Calculated properties

Q: What does r2SCAN meta-GGA give for LaLuO3 (#62) (ε_biax = +1% in the (001) plane)?
A: The d_max from Lu to its first coordination shell is 2.246 Å and the strain along the (001) plane normal is -0.854 %.